[PET-OMAD-S+D3(BJ) (machine-learned potential)] ScSbSe3 (space group P21/m, monoclinic), uniaxial strain ∥ [100]: -2%: strain energy per atom = 1.226 meV per atom, uniaxial stress (tension positive) = -0.940 GPa
[GFN1-xTB (tight binding)] W3S5Se (space group P3m1, trigonal) (remark: doubtful: it relaxed to a cell whose proportions differ from the given one's by over 8%): hole effective mass (harmonic mean over directions) = 0.715 m_0, shear modulus (VRH average) = 39.84 GPa, Hill Young's modulus EH = 98.28 GPa, elastic constant C11 = 205.1 GPa, elastic constant C12 = 36.50 GPa
[LDA] CdMgZn2Te4 (space group I-4, tetragonal) (remark: doubtful: it includes the strain energy of another functional's geometry): ΔHf = -0.47 eV per atom
[PBEsol] NbNi5 (space group F-43m, cubic), under 2 GPa: D(E) averaged from about 0.2 eV below to about 0.2 eV above EF = 0.762 states/eV per atom
[HSE06] MgZn2S3 (space group I-4m2, tetragonal), under 2 GPa: calculated direct gap Eg,dir = 3.801 eV
[PET-MAD-S 1.6 (machine-learned potential)] Al2C (space group P63/mmc, hexagonal): cell volume per atom = 13.5 A^3/atom
[PBEsol] Pd5Sn (space group R32, rhombohedral), keeping the Au5Sn lattice: lowest ω_opt(Γ) (< 0 if imaginary) = 40.69 1/cm
[PET-OMat-S (machine-learned potential)] In7NAs6 (space group R3, rhombohedral): shear modulus (VRH average) = 26.07 GPa, Hill Young's modulus EH = 67.22 GPa, elastic constant C11 = 93.47 GPa, elastic constant C12 = 34.81 GPa, elastic constant C13 = 30.22 GPa, elastic constant C33 = 100.5 GPa
[r2SCAN+D3(BJ)] ordered In0.5Al0.5Cl3 (space group C2, monoclinic), -0.5% equibiaxial strain in (001) (remark: without LO-TO splitting): highest-frequency Γ mode without LO–TO splitting = 377 1/cm
[r2SCAN] K2BeGeTe4 (space group I-4, tetragonal): static dielectric constant κ = 12.3
[PBEsol] Au2CrO2 (space group P-3m1, trigonal), -1% equibiaxial strain in (0001): cell volume per atom = 12.6 A^3/atom
[HSE06] double perovskite strontium aluminum tantalate, uniaxial strain ∥ [001]: +2.4% (remark: without LO-TO splitting): highest-frequency Γ mode without LO–TO splitting = 873 1/cm